a Si dangling bond (backed by three C) near the interface of SiO2 on 4H-SiC(11-20), 0.8 Å into the 4H-SiC from interface 1, total charge 0, reaction: Si-H + H2O → Si-OH + H2
functional: r2SCAN+rVV10
remark: one path at one site in one model; more than one step, with one saddle converged; the products have a lower arrangement; not checked against measurements
energy of the transition state relative to the final state: 0.39 eV

interstitially incorporated La in amorphous MgAl₂O₄, charge state q = +3, arithmetic mean over cells
functional: DD-PBE0 on r2SCAN geometries
remark: not checked against measurements; a learned potential made the glass; a lower path may be missing
barrier for 10 Å migration out of its deepest site: 4.38 eV

N-doped Si₃Ge (P-4m2, 1.56% of Ge sites substituted, 1.9×10²⁰ cm⁻³), chemically ordered alloy, neutral supercell dopants, host r2SCAN lattice constants, m site symmetry, SOC neglected
functional: r2SCAN
remark: not checked against measurements; another form is close in energy, and other methods may prefer it; other states lie between the host-like edges
computed Eg between filled and empty bands (doped supercell, sampled k-points): 0.469 eV

interfacial N dangling bond backed by three Ga, with Cl added, in Si₃N₄ on the polar faces of Al₀.₂₅Ga₀.₇₅N, 1.0 Å deep in Al₀.₂₅Ga₀.₇₅N, interface 2, N-face (0001̄) Al₀.₂₅Ga₀.₇₅N/Si₃N₄
functional: HSE06
remark: one site in one model; a lower structure may be missing; the passivant also bonds to other atoms; this method missed its lab check
Fermi level position above the Al₀.₂₅Ga₀.₇₅N VBM where the stable charge state changes between +2 and +1: 0.91 eV
Fermi level position above the Al₀.₂₅Ga₀.₇₅N VBM where the stable charge state changes between +1 and 0: 1.26 eV

6-cation-layer unsupported (101) slab of polar Pmn2_1 HfO₂, a × b × c = 3.4 × 5.1 × 3.8 Å for indexing, each face covered with 1 H₂O per 26 Å² surface cell, faces identified by the polarization of the as-cut slab
functional: r2SCAN+rVV10
remark: not checked against measurements; the film left that phase as it relaxed, and what it became depends on the search
mean M–(μ_2-O) bond distance on the face with negative bound charge: 2.00 Å
average net Bader charge of O with 2 cation neighbors at the P− surface: -1.25 e
mean M–(μ_3-O) bond distance on the face with negative bound charge: 2.15 Å
average net Bader charge of O with 3 cation neighbors at the P− surface: -1.35 e
mean distance from OH to its 2 neighboring cations at the surface with negative polarization charge: 2.16 Å
mean Bader charge on OH bonded to 2 cations at the negative polar face: -0.68 e

splitting of SiF(CH₃)₃* into co-products SiF(CH₃)₂* and CH₃* on the (110) face of tungsten
functional: harmonic transition-state theory on rev-vdW-DF2
remark: this method missed its lab check on barriers; a lower path, on which other bonds change too, may exist; only an estimate, as no saddle converged
log10(k1/s⁻¹), forward step, T = 200 °C: -1.4
log10(k1/s⁻¹), forward step, T = 300 °C: 0.9
log10(k1/s⁻¹), forward step, T = 400 °C: 2.5
log₁₀(k_−1/s⁻¹), reverse step, per site with θ = 1 for each reacting adsorbate, T = 300 °C: -7.6
log10 γ at 300 °C, γ = reaction probability per gas-surface collision: -10.7

otherwise hydrogen-terminated Si(110) surface, those unreacted Si-H bonds that were held in place (8 per cell) around the step Ge2H6(g) → GeH3* + GeH3* (at two bonded surface atoms (bare Ge and bare Ge)), A_cell = 1.3 nm²
functional: finite-field PBEsol
remark: not checked against measurements; the product may have lower forms; each bond is taken as a local mode
post-reaction IR intensity summed over their stretching modes, with the field perpendicular to the surface: 39 km/mol

amorphous Ga-Zn-O with Ga:Zn = 2:1, O atom (bonded to 2 Ga and 1 Zn; 2.58 Å from the defect) at an O vacancy (charge +2; the missing O was bonded to 2 Ga and 1 Zn; nearest metals Zn at 1.8 Å, Ga at 2.1 Å, Ga at 2.6 Å, Zn at 3.0 Å and Ga at 3.3 Å)
functional: r2SCAN
remark: not checked against measurements; a learned potential made the glass; without the cell's charged background, about 0.2 eV higher per unit of positive charge; with the core hole its sign may differ
initial-state oxygen 1s core-electron binding energy minus its mean value in the film without defects: 0.17 eV
change in the atom's initial-state O 1s binding energy on introducing the defect: 0.65 eV

CHCHCHCHCHC* → CHCCHCHCHC* + H* on Al/Ru-terminated RuAl(110)
functional: harmonic transition-state theory on optB88-vdW//rev-vdW-DF2
remark: the same calculation in rev-vdW-DF2 missed its lab check on barriers
log10(k1/s⁻¹), forward step, T = 200 °C: 9.0
log10(k1/s⁻¹), forward step, T = 300 °C: 9.9
log10(k1/s⁻¹), forward step, T = 400 °C: 10.5
log₁₀(k_−1/s⁻¹), reverse step, per site with θ = 1 for each reacting adsorbate, T = 300 °C: 2.7

reaction MoO2(acac)2(g) + 6 SiH4(g) → Mo(s) + 10/3 CH3CCH(g) + 6 SiO(g) + 37/3 H2(g), acac: acetylacetonate
functional: rev-vdW-DF2
remark: this method missed its lab check, putting depositions too far uphill
reaction energy (electronic): 13.69 eV
Gibbs reaction energy at 200 °C, all gases at 1 bar each: 2.92 eV
Gibbs reaction energy at 300 °C, all gases at 1 bar each: 0.90 eV
Gibbs reaction energy at 400 °C, all gases at 1 bar each: -1.12 eV

wurtzite ZnO [P63mc], Os on Zn's site, charge +3, spin 1/2, about Cs symmetry, nucleus: O with 4 Zn at 1.93 to 1.99 Å, 3.94 Å from the atom with the most spin, mean of 2 alike
functional: HSE06
isotropic hyperfine parameter a for ¹⁷O: -2.96 MHz
anisotropic ¹⁷O hyperfine coupling constant b (A∥ = a + 2b): -0.87 MHz
nuclear quadrupole coupling constant of ¹⁷O: -0.47 MHz
EFG asymmetry parameter η: 0.55
Voronoi atomic spin population ρ: 0.004 electrons
Np↑ − Np↓ in the atom's PAW sphere: 0.003 electrons

amorphous Ga-Zn-O with Ga:Zn = 1:1, O atom (neighbours Zn at 1.88 Å (which has 4 O), Ga at 1.92 Å (5 O), Zn at 1.95 Å (4 O); 2.62 Å from the defect) at interstitial H (charge -1; as H on metal; nearest metals Ga at 1.5 Å, Zn at 2.8 Å, Zn at 2.9 Å, Ga at 3.1 Å and Ga at 3.2 Å)
functional: r2SCAN ΔSCF
remark: not checked against measurements; a learned potential made the glass; usually not the lowest form at this charge; without the cell's charged background, about 0.2 eV higher per unit of positive charge
EB(O 1s) − ⟨EB(O 1s, defect-free film)⟩: -0.85 eV